{"formula": "Ti5Si4", "sg": "Pnma", "case": "at T = 300 K", "xc": "r²SCAN", "force from third-order IFCs as % of that from second-order IFCs at classical thermal displacements": 13, "four-phonon share of heat-carrying phonon scattering in per cent": 2, "percentage of lattice thermal conductivity from wave-like tunnelling": 4}
{"formula": "zinc sulfide", "sg": "P3m1", "case": "at T = 600 K", "xc": "r²SCAN", "force from third-order IFCs as % of that from second-order IFCs at classical thermal displacements": 29, "four-phonon share of heat-carrying phonon scattering in per cent": 30, "percentage of lattice thermal conductivity from wave-like tunnelling": 4}
{"formula": "Sc3O3(PO4)", "sg": "R3m", "case": "holes", "xc": "r²SCAN + spin-orbit coupling", "Seebeck coefficient α for a doping density of 1e+18/cm³ at 600 K [μV/K]": 818, "Seebeck coefficient α for a doping density of 1e+19/cm³ at 600 K [μV/K]": 619, "Seebeck coefficient α for a doping density of 1e+20/cm³ at 600 K [μV/K]": 421, "Seebeck coefficient α for a doping density of 1e+21/cm³ at 600 K [μV/K]": 226}
{"formula": "HfTi2N3", "sg": "Immm", "xc": "r²SCAN", "EPC constant λ": 0.81, "share of the total EPC constant due to the three lowest-frequency phonon branches [%]": 30, "superconducting Tc [K]": 11, "Tc (anisotropic) [K]": 11, "critical temperature Tc estimated with McMillan's equation [K]": 12, "Allen–Dynes Tc [K]": 12}
{"formula": "tetragonal diplatinum silicide", "xc": "PBEsol + spin-orbit coupling", "temperature coefficient of resistance (TCR) at 300 K [% per K]": 0.36, "77 K resistivity [μΩ cm]": 1.0, "300 K resistivity of a 8 nm line along the most conductive of the three axes [μΩ cm]": 13, "electronic mean free path λ at T = 300 K weighted by contribution to the current [nm]": 31, "transport relaxation time τtr (Drude model, 300 K) [fs]": 21, "electronic thermal conductivity κe at 300 K estimated using the Wiedemann-Franz law [W/m-K]": 140}
{"formula": "SrVTeO6", "sg": "P-31c", "case": "at T = 600 K", "xc": "r²SCAN", "lattice contribution to the thermal conductivity parallel to a [W/m-K]": 2.3, "phonon thermal conductivity along b [W/m-K]": 2.3, "c-axis lattice thermal conductivity [W/m-K]": 1.4}
{"formula": "CuGaCr4S8", "sg": "F-43m", "xc": "r²SCAN and HSE06", "peak electromechanical coupling k² of the shear thickness mode [%]": 0.0, "largest effective transverse piezoelectric coefficient of a clamped film [C m⁻²]": 0.04, "maximum piezoelectric energy-harvesting figure of merit (FOM) [GPa]": 0.02}
{"formula": "gamma-yttrium disilicate", "xc": "r²SCAN", "specific isochoric heat capacity cv at T = 298 K [J/(g K)]": 0.541}
{"formula": "LiTcO4·3H2O", "sg": "P63mc", "case": "electrons", "xc": "HSE06 + spin-orbit coupling", "remark": "The electrons are so heavy that they may hop rather than move in bands, which the calculation assumes", "maximum S²σ/τ at 300 K [×10¹⁰ W/(m K² s)]": 11, "maximum S²σ/τ at 600 K [×10¹⁰ W/(m K² s)]": 9.4, "maximum S²σ/τ at 900 K [×10¹⁰ W/(m K² s)]": 7.7}
{"formula": "RbCu2Br3", "sg": "Cmcm", "xc": "r²SCAN+rVV10", "NN Cu–Br separation [Å]": 2.41, "NN Rb–Br separation [Å]": 3.44}
{"formula": "K3Cu2O4", "sg": "Cmcm", "xc": "r²SCAN", "remark": "without LO-TO splitting", "highest-frequency Γ mode without LO–TO splitting [cm^-1]": 644}
{"formula": "La2H5", "sg": "I41/amd", "xc": "r²SCAN + spin-orbit coupling", "remark": "The undoped crystal's own electrons and holes change the coefficient by 10 μV/K or more up to 10²¹ per cm³ at 300 K, up to 10²¹ at 600 K and up to 10²¹ at 900 K, and the second set's often at heavier doping and lower temperature too. Those values, of which some even have their sign reversed, hang on the overlap, and on giving electrons and holes the same relaxation time. r2SCAN can close a real gap. HSE06 gives these bands no gap", "intrinsic electrical conductivity in the a direction divided by the relaxation time at 300 K [×10¹⁸ per Ω m s]": 70, "intrinsic electrical conductivity in the a direction divided by the relaxation time at 600 K [×10¹⁸ per Ω m s]": 75, "intrinsic electrical conductivity in the a direction divided by the relaxation time at 900 K [×10¹⁸ per Ω m s]": 80, "intrinsic c-axis conductivity per unit relaxation time (σc/τ) at T = 300 K [×10¹⁸ per Ω m s]": 180, "intrinsic c-axis conductivity per unit relaxation time (σc/τ) at T = 600 K [×10¹⁸ per Ω m s]": 180, "intrinsic c-axis conductivity per unit relaxation time (σc/τ) at T = 900 K [×10¹⁸ per Ω m s]": 180}